{"compound": "rhombohedral Ga2Zn17", "space_group": "R-3m, No. 166", "method": "DFT (r2SCAN)", "ρλ along the worst axis [×10⁻¹⁶ Ω m²]": 13.8}